1. BiSnLi (space group F-43m): PBEsol E_form -0.09 eV atom⁻¹
2. Nb2TaAsO10 (space group Amm2): PBE E_form -2.25 eV atom⁻¹
3. Au3Bi2 (space group P-3m1): PBEsol E_form 0.03 eV atom⁻¹
4. In2GaAsSb2 (space group Imm2): PBEsol+D3(BJ) (remark: doubtful: it includes the strain energy of another functional's geometry) E_form -0.04 eV atom⁻¹
5. CuLiS (space group F-43m): PET-OMAD-S (machine-learned potential) E_form -0.76 eV atom⁻¹
6. CoPdGeSi (space group Pm): r2SCAN E_form -0.36 eV atom⁻¹
7. ordered ZnSe0.25Te0.75 (space group P3m1): PBE E_form -0.50 eV atom⁻¹
8. TiSi2O6 (space group C2): PBEsol E_form -2.93 eV atom⁻¹
9. Zr4Fe6CoSi6 (space group Im-3m): PBE E_form -0.66 eV atom⁻¹
10. MoNiSi2 (space group Pmn21): PBEsol (remark: doubtful: it includes the strain energy of another functional's geometry) E_form -0.39 eV atom⁻¹
11. PtCo3Si4 (space group R3): RPBE (remark: doubtful: it includes the strain energy of another functional's geometry) E_form -0.46 eV atom⁻¹
12. Li5NaCl6 (space group C2/m): LDA E_form -2.01 eV atom⁻¹
13. Bi3SbSe3Te3 (space group R3m): PET-OMat-S+D3(BJ) (machine-learned potential) E_form -0.28 eV atom⁻¹
14. Ga2AlB3As6 (space group Amm2): r²SCAN+D3(BJ) (remark: doubtful: it includes the strain energy of another functional's geometry) E_form 0.58 eV atom⁻¹
15. ordered CdS0.125Se0.5Te0.375 (space group P3m1): LDA (remark: doubtful: it includes the strain energy of another functional's geometry) E_form -0.42 eV atom⁻¹
16. Fe2Co3Ni3 (space group P-4m2): PBEsol (remark: doubtful: it includes the strain energy of another functional's geometry) E_form -0.03 eV atom⁻¹